Calculated properties

With HSE06 ΔSCF on r2SCAN+rVV10 geometries, we obtain for a Cl atom (bonded to Mo; one of 4 alike) of intact adsorbed MoOCl4 on α-cristobalite SiO2(101) slab with single (Q3) silanols at a coverage of 4.9 nm⁻² (coverage 0.61 per nm²) (remark: its lab check passed, but had no case like this) a core-level Cl 2p3/2 binding energy (from the vacuum level of the adsorbate-free surface, calibrated to one measured line) of 204.78 eV.